First-principles data

| crystal | symmetry | case | theory | vacuum work function [eV] |
|---|---|---|---|---|
| FeAl2Si (21-30) surface | No. 194 | no spin | r2SCAN meta-GGA | 4.48 |
| RaAcS2 | R-3m | (10-17) surface | r2SCAN meta-GGA | 2.20 |
| Cu2Au5 (101) surface | No. 15 | - | r2SCAN meta-GGA | 4.83 |
| Zr3N | P6322 | (11-20) surface | DFT-LDA | 3.65 |
| LiPd2Al (331) surface | No. 225 | - | r2SCAN meta-GGA | 3.95 |
| YHf2Au7 | P4/nmm | (112) surface | r2SCAN meta-GGA | 4.29 |
| ScMnCo (121) surface | No. 74 | - | r2SCAN meta-GGA | 3.74 |
| GdCu5In (01-18) surface | No. 166 | - | r2SCAN meta-GGA | 4.12 |